Simulation summary

With GGA-PBEsol, we obtain for diffusion of aluminum-site scandium via aluminum vacancies in theta-Al2O3 (path: the lowest for long-range travel along one line, charge -3) (remark: a rival form or path lies close; not checked against measurements) a migration volume (positive if pressure raises the barrier) of -0.2 Å3, a dE_m/dε for in-plane biaxial strain, (001) plane (ε > 0 in tension) of -21 meV/% and a strain sensitivity of the diffusion (migration) barrier, ∂Em/∂ε, uniaxial stress along [100], tension positive of 61 meV/%.
With HSE, we obtain for argon diffusing interstitially in cubic InP in F-43m (path: the lowest for long-range travel, charge 0) (remark: a rival form or path lies close; the same calculation in r2SCAN missed its lab check) a migration volume (positive if pressure raises the barrier) of 5.5 Å3, a lowest slope of migration energy vs. tensile biaxial strain in the (001) plane among hop orientations of -44 meV/%, a highest slope of migration energy vs. tensile biaxial strain in the (001) plane among hop orientations of -11 meV/%, a (∂Em/∂ε)_min over orientations, uniaxial stress along [110], tension positive of -60 meV/% and a maximum strain derivative of the migration barrier over orientations, uniaxial stress along [110] (tensile strain positive) of 28 meV/%.